Simulation summary

* non-crystalline HfO2 with 6.7 surface OH groups per square nanometer, reaction O-H* + LaCp3 → O-La(C5H5)2* + CpH (LaCp3 = tris(cyclopentadienyl)lanthanum) at a full inhibitor layer of (dimethylamino)trimethylsilane (bound by SiMe3(NMe2) + H* → SiC3H9* + C2H7N; 2.5 per nm²), lateral cell area 1.19 nm², under 10 Pa of gas: transition-state theory on rev-vdW-DF2//r²SCAN+rVV10 (remark: not checked against measurements; one patch of a glass that a learned potential made; with estimated vibrations) Arrhenius activation energy of the reaction from the adsorbed state (250 °C) 2.07 eV, log10 of the rate constant of the reaction from the adsorbed state in s⁻¹ (250 °C) -8.4, log10 of the reverse rate constant in s⁻¹ (250 °C) 9.3, log10 of the reaction probability per collision (250 °C) -18.0
* β-Si3N4(0001) with 6.0 OH and 6.0 NH per nm², carrying the product of O-H* + Ru(cymene)(chd) → O-Ru(cymene)(chd·H)*, H2 adsorbed, A = 1.50 nm² per cell: r²SCAN+rVV10 (remark: the slab has a lower form) change in the cell's dipole moment on adsorption (positive if its positive end points outward) -0.01 e Å, zero-point correction to the adsorption energy 0.07 eV, harmonic entropy of adsorption (250 °C, 1 bar) -80 J/(mol K)
* bare ruthenium(0001), bis(cyclopentadienyl)dimethylhafnium adsorbed on a full inhibitor layer of acetylacetone (enol) (bound by Hacac → C5H7O2* + ½ H2; 2.5 per nm²), A = 1.57 nm² per cell: transition-state theory on r²SCAN+rVV10 (remark: not checked against measurements; with estimated vibrations) Arrhenius activation energy of molecular desorption (250 °C) 0.83 eV, log10 of the prefactor of molecular desorption in s⁻¹ (250 °C) 17.8, log10 of the rate constant of molecular desorption in s⁻¹ (150 °C) 7.9, log10 of the rate constant of molecular desorption in s⁻¹ (250 °C) 9.8, log10 of the rate constant of molecular desorption in s⁻¹ (350 °C) 11.1
* bare tungsten(110), reaction HfCp2Cl2 → C10H9Cl2Hf* + H* (by C-H scission; HfCp2Cl2 = dichlorobis(cyclopentadienyl)hafnium) at a full inhibitor layer of aniline (bound by aniline → C6H6N* + ½ H2; 2.7 per nm²), lateral cell area 1.48 nm², under 10 Pa of gas: transition-state theory on r²SCAN+rVV10 (remark: not checked against measurements; assumes that the H is carried off; with estimated vibrations) log10 of the net rate per site in s⁻¹, ignoring competing reactions (150 °C) -9.2, log10 of the net rate per site in s⁻¹, ignoring competing reactions (250 °C) -7.8, log10 of the net rate per site in s⁻¹, ignoring competing reactions (350 °C) -6.8
* amorphous MoO3, OH coverage 4.1 nm⁻² (native MoOx model), reaction O-[C4H12NSi]* + HfCl4 → O-HfCl3* + [C4H12NSi]Cl at a full inhibitor layer of bis(dimethylamino)dimethylsilane (bound by SiMe2(NMe2)2 + H* → SiC4H12N* + C2H7N; 2.0 per nm²), less one molecule per cell,, A = 1.46 nm² per cell: optB88-vdW//r²SCAN+rVV10 (remark: not checked against measurements; a surface atom is drawn up, over an unknown barrier; from a constrained structure, not a true saddle; one patch of a glass that a learned potential made; the reference layer relaxed to a lower form) transition-state energy (relative to the separated reactants) 0.45 eV, activation barrier (from the adsorbed state) 1.72 eV
* bare copper(111), reaction [C4H9S]* + Ru(dmpd)2 → dmpd* + [C4H9S]Ru(dmpd) (Ru(dmpd)2 = bis(2,4-dimethylpentadienyl)ruthenium) at a full inhibitor layer of butanethiol (bound by BuSH → C4H9S* + ½ H2; 6.1 per nm²), lateral cell area 1.48 nm², under 10 Pa of gas: transition-state theory on optB88-vdW//r²SCAN+rVV10 (remark: not checked against measurements; a surface atom is drawn up, over an unknown barrier; an inhibitor lifts off the surface, over an unknown barrier; from a constrained structure, not a true saddle; includes a rearrangement of the surface; with estimated vibrations) Arrhenius activation energy of the reaction from the adsorbed state (250 °C) 3.00 eV, log10 of the rate constant of the reaction from the adsorbed state in s⁻¹ (250 °C) -14.5, log10 of the reaction probability per collision (250 °C) -28.7
* bare TiN(100), reaction WCl5 → WCl4* + Cl* at a full inhibitor layer of bis(dimethylamino)dimethylsilane (bound by SiMe2(NMe2)2 → SiC4H12N* + C2H6N*; 1.1 per nm²), 1.78 nm² cell: optB88-vdW//r²SCAN+rVV10 (remark: not checked against measurements; its electronic state is in doubt) reaction energy (from the separated reactants to the adsorbed products) -2.12 eV
* Cl-terminated α-cristobalite SiO2(101) (4.9 Cl/nm²), methoxo(methyl)bis(methylcyclopentadienyl)hafnium adsorbed, lateral cell area 1.63 nm², under 10 Pa of gas: transition-state theory on ωB97M-V//r²SCAN+rVV10 (remark: not checked against measurements) log10 of the equilibrium fractional coverage by the intact molecule, ignoring reactions (250 °C) -8.0